DFT results

| Formula | Case | Functional | Remark | Reaction energy relative to isolated adsorbed species, without coadsorbate interactions [eV] |
|---|---|---|---|---|
| Rh(cod)(a) → Rh(cyclo[CCH2CH2CHCHCH2CH2CH])(a) + H(a) on the Rh(100) facet | cod: 1,5-cyclooctadiene | optB88-vdW//rev-vdW-DF2 | this method puts whole depositions too far uphill | 0.01 |